Computed values

V_O defect in amorphous InGaZnO4, number of atoms: 168, sample index: 4 by DD-PBE0 + transition-state theory with r²SCAN prefactors (remark: a learned potential made the glass; not checked against measurements) → log10 of the defect diffusion coefficient in cm²/s at 100 °C, with the Fermi level at the CBM and trapping at charge 0 -25.6, log10 of the defect diffusion coefficient in cm²/s at 200 °C, with the Fermi level at the CBM and trapping at charge 0 -20.3, log10 of the defect diffusion coefficient in cm²/s at 300 °C, with the Fermi level at the CBM and trapping at charge 0 -16.9, log10 of the defect diffusion coefficient in cm²/s at 400 °C, with the Fermi level at the CBM and trapping at charge 0 -14.5
single Cr atom on freestanding monolayer 1H-MoTe2 with a V_Mo defect by HSE06+rVV10 on r²SCAN+rVV10 geometries (remark: not checked against measurements; leaving the opening costs more) → through-sheet diffusion barrier from the deepest site 4.17 eV
monoclinic Ta2Te3 [#12], r²SCAN geometry, b < c < a setting by PBEsol + Boltzmann transport with a constant relaxation time (remark: the same calculation in r2SCAN missed its lab check on Hall coefficients for a constant mean free path; without dispersion, so weakly bound layers or chains may lie too far apart; so anisotropic that a polycrystal's value can lie far from the mean) → ordinary Hall coefficient R0 in the weak-field limit at 295 K, averaged over directions (negative for electron-like carriers) -10.5 ×10⁻¹⁰ m³/C
Si-Si oxidation in SiH2(OH)-Si(GeH3)3 (SiGe model cluster) by H2O2(aq), stepwise oxidation mechanism, 3 additional explicit waters, etchant concentration 1 mol/L by ωB97M-V/C-PCM//B3LYP-D4 (remark: this method missed its lab check) → Gibbs energy of activation at 25 °C taken as the largest increase from the reactants or any preceding minimum 93.4 kJ/mol, common logarithm of the transition-state theory (TST) rate per bond per second in 1 molar etchant at 25 °C -3.6